Simulation summary

## vacancy-compensated Sc-doped Pca2₁ ZrO₂, Sc on 18.8% of cation sites and vacancies on 4.69% of O sites, at zero stress, single quasirandom Zr₂₆Sc₆O₆₁ supercell without domain walls, tensor axes: 1 long axis, 3 along P (P = 0 in fluorite)
HSE06 results
remark: not checked against measurements; the polar phase is strongly distorted; a more distorted form of the stress-free polar phase is lower; functionals disagree widely
d33: 1.3 pm/V
effective thin-film piezoelectric constant d33,f, clamped in plane, along c: 1.30 pm/V

## gas-phase ion-pair process e⁻ + Mn(O₂CH)₂ → Mn(O₂CH)⁺ + O₂CH⁻ + e⁻
ωB97M-V//ωB97X-D3(BJ) results
remark: not checked against measurements
reaction threshold energy from thermochemistry at 0 K: 8.75 eV

## a-In–Ga–Zn–O with cation ratio In:Ga:Zn = 1:2:1, In atom (bonded to 6 O at 2.05 to 2.49 Å), defect-free, melt-quenched sample 4
r2SCAN results
remark: such values missed their lab check, which had only other elements; a learned potential made the glass
C_Q(¹¹⁵In): 205 MHz
asymmetry parameter of the nuclear quadrupole interaction: 0.26

## gaseous RhCl(CO)
PW6B95-D3(BJ)//ωB97X-D3(BJ) results
remark: the singlet is spin-contaminated, so the true gap may be twice this
ΔE_ST (singlet minus triplet): 18.3 kJ/mol